DFT results

With r2SCAN meta-GGA, we obtain for Rb3Cm(PO4)2 in P-3m1 an energy above the hull (EAH) of 0.0 meV/atom, an energy of cohesion of 5.25 eV atom⁻¹, a density of 4.87 g cm⁻³, a total magnetization of 0.00 μB per formula unit and a SOC-corrected formation energy of -2.711 eV atom⁻¹.

With r2SCAN meta-GGA, we obtain for Hf1 Pt9 Sn2 in P4/mmm a Sn 5p PDOS per atom integrated over occupied states of 2.5 and a normalized first moment of the occupied Sn 5p projected density of states about EF of -5.44 eV.

Calculations on Au1 Br3 Fr4 in Cmmm with r²SCAN+rVV10 yield an energy separation between the two highest valence bands of 0.92 eV.

With HSE06 hybrid DFT, we obtain for Ni(NO3)2·2H2O in P2_1/c a max abs(m) in Ni atomic spheres of 1.73 Bohr magnetons.